Calculated properties

[HSE06 ΔSCF on r2SCAN+rVV10 geometries] hydroxylated m-ZrO2(-111) at a bridging OH coverage of 4.5 nm⁻², surface Zr atom (bonded to 6 O, and to Cl of the adsorbate; 1.6 Å below the adsorbate-free surface's top heavy atom; one of 2 alike) beside reacted Si(nPr)Cl3 (split into C3H7Cl2Si (on O and Zr) and Cl (on Zr)), adsorption density 0.75 nm⁻² (remark: its lab check passed, but had no case like this; other products may be lower; less sure for a transition metal in a compound): binding energy offset of the zirconium 3d5/2 photoemission peak from the substrate's own peak = 0.11 eV